Simulation summary

K3IO5 [P4/nmm]; r2SCAN shifted to the HSE06 gap; threshold energy for direct absorption of 1 per micrometer 4.40 eV; calculated absorption onset relative to the band gap 1.14 eV; threshold energy for direct absorption of 10 per micrometer 4.96 eV; direct absorption coefficient at 589 nm 0.00 per μm; theoretical maximum power conversion efficiency of a 0.5 μm thick solar cell from direct absorption 0.0 %
C15H17IO3 [P-1]; r2SCAN+rVV10 shifted to the HSE06 gap; threshold energy for direct absorption of 1 per micrometer 4.19 eV; calculated absorption onset relative to the band gap 0.03 eV; threshold energy for direct absorption of 10 per micrometer 4.40 eV; direct absorption coefficient at 589 nm 0.00 per μm; theoretical maximum power conversion efficiency of a 0.5 μm thick solar cell from direct absorption 0.0 %